Calculated properties

K$_{4}$ScNp$_{3}$S$_{8}$ [R$\bar{3}$m] | r2SCAN+rVV10 | magnetic polarization J: 0.34 T
PtSbP [P21/c] | r2SCAN | worst-axis ρ$_{0λ}$: 109 ×10⁻¹⁶ Ω m²
CoTiTeO6 [P-31c] | r2SCAN+U | avg. spin mag. moment per Co (own + induced): 3 μ_B
Ca$_{6}$PN$_{2}$ [C2/m] | r2SCAN | theoretical band gap: 0.00 eV